DFT results

- bare ruthenium(0001), reaction Hf(NMe2)4 → C8H23HfN4* + H* (by C-H scission; Hf(NMe2)4 = tetrakis(dimethylamido)hafnium) at a full inhibitor layer of trimethoxy(propyl)silane (bound by Si(nPr)(OMe)3 → SiC6H15O3* + ½ H2; 1.9 per nm²), A = 1.57 nm² per cell: optB88-vdW//r2SCAN+rVV10 (remark: not checked against measurements) transition-state energy (relative to the separated reactants) 0.55 eV, activation barrier (from the adsorbed state) 1.50 eV, shift of the transition-state energy by the inhibitor (inhibited less uninhibited surface, each at its best site) 3.27 eV, reaction energy (from the separated reactants to the adsorbed products) -0.15 eV
- a-SiO2 (4.1 OH/nm²), reaction [C4H10O3P]* + Ru(chd)(CO)3 → [C4H10O3P]Ru(chd)(CO)2* + CO (Ru(chd)(CO)3 = tricarbonyl(1,3-cyclohexadiene)ruthenium) at a full inhibitor layer of butylphosphonic acid (bound by BuPO3H2 + OH* → PC4H10O3* + H2O; 3.4 per nm²), A = 1.45 nm² per cell: optB88-vdW//r2SCAN+rVV10 (remark: not checked against measurements; from a constrained structure, not a true saddle; one patch of a glass that a learned potential made; the slab has a lower form) transition-state energy (relative to the separated reactants) 0.73 eV, activation barrier (from the adsorbed state) 1.73 eV
- a-HfO2 (6.7 OH/nm²), reaction O-H* + Ru(EtCp)2 → O-Ru(EtCp)* + EtCpH (Ru(EtCp)2 = bis(ethylcyclopentadienyl)ruthenium) at a full inhibitor layer of acetylacetone (enol) (bound by Hacac + OH* → C5H7O2* + H2O; 3.3 per nm²), less one molecule per cell,, A = 1.19 nm² per cell: HSE06-D3(BJ)//r2SCAN+rVV10 (remark: not checked against measurements; a higher saddle may lie on the way; from a constrained structure, not a true saddle; one patch of a glass that a learned potential made) transition-state energy (relative to the separated reactants) 2.51 eV, shift of the transition-state energy by the inhibitor (inhibited less uninhibited surface, each at its best site) 1.78 eV
- a-Al2O3 (7.2 OH/nm²), reaction [CH3S]* + Mo(CO)6 → [CH3S]Mo(CO)5* + CO at a full inhibitor layer of methanethiol (bound by MeSH + OH* → CH3S* + H2O; 4.5 per nm²), less one molecule per cell,, A = 1.11 nm² per cell: ωB97M-V//r2SCAN+rVV10 (remark: not checked against measurements; an unconfirmed saddle; one patch of a glass that a learned potential made; the slab has a lower form) transition-state energy (relative to the separated reactants) 0.30 eV, activation barrier (from the adsorbed state) 1.09 eV
- clean TiN (100) facet, reaction Ru(EtCp)2 → C14H17Ru* + H* (by C-H scission, with the H going to the surface's N; Ru(EtCp)2 = bis(ethylcyclopentadienyl)ruthenium), A = 1.16 nm² per cell: r2SCAN+rVV10 (remark: this method missed its lab check on barriers; crowded by its periodic images) transition-state energy (relative to the separated reactants) -0.11 eV
- bare tungsten(110), reaction [S]* + MoF6 → F* + [S]MoF5* at a full inhibitor layer of butanethiol (bound by BuSH → C4H9* + S* + ½ H2; 2.7 per nm²), A = 1.48 nm² per cell: rev-vdW-DF2//r2SCAN+rVV10 (remark: not checked against measurements; from a constrained structure, not a true saddle) transition-state energy (relative to the separated reactants) -0.43 eV, activation barrier (from the adsorbed state) 1.20 eV
- amorphous Si3N4 with 4.3 NH2 and 4.3 NH per nm², reaction N-H* + Ru(EtCp)2 → N-Ru(EtCp)* + EtCpH (Ru(EtCp)2 = bis(ethylcyclopentadienyl)ruthenium) at a full inhibitor layer of dichlorodimethylsilane (bound by SiMe2Cl2 + H* → SiC2H6Cl* + HCl; 2.6 per nm²), less one molecule per cell,, 1.16 nm² cell: optB88-vdW//r2SCAN+rVV10 (remark: not checked against measurements; its edge-sharing tetrahedra may be unusually reactive; one patch of a glass that a learned potential made; the slab has a lower form) transition-state energy (relative to the separated reactants) 1.53 eV, activation barrier (from the adsorbed state) 2.67 eV, shift of the transition-state energy by the inhibitor (inhibited less uninhibited surface, each at its best site) 0.24 eV, reaction energy (from the separated reactants to the adsorbed products) 0.46 eV, reaction energy (from the separated reactants to the separated products) 1.68 eV
- hydroxylated monoclinic ZrO2(-111) with 4.5 bridging OH nm⁻², reaction O-H* + Hf(NMe2)4 → O-Hf(NMe2)3* + HNMe2 (Hf(NMe2)4 = tetrakis(dimethylamido)hafnium) at a full inhibitor layer of butylphosphonic acid (bound by BuPO3H2 + OH* → PC4H10O3* + H2O; 4.5 per nm²), A = 1.33 nm² per cell: optB88-vdW//r2SCAN+rVV10 (remark: not checked against measurements; from a constrained structure, not a true saddle; the reference layer relaxed to a lower form) transition-state energy (relative to the separated reactants) 10.40 eV, activation barrier (from the adsorbed state) 11.40 eV, shift of the transition-state energy by the inhibitor (inhibited less uninhibited surface, each at its best site) 12.62 eV